Computed values

trigonal Ti10Sn6Si in P-31m was studied in r2SCAN, where its Ti 3d PDOS per atom integrated over occupied states equals 3.0, its centre of gravity of the occupied Ti 3d states with respect to the Fermi energy equals -1.41 eV, its Sn 5s PDOS per atom integrated over occupied states equals 1.4, its centre of gravity of the occupied Sn 5s states with respect to the Fermi energy equals -7.97 eV, its Sn 5p PDOS per atom integrated over occupied states equals 3.1 and its centre of gravity of the occupied Sn 5p states with respect to the Fermi energy equals -2.91 eV.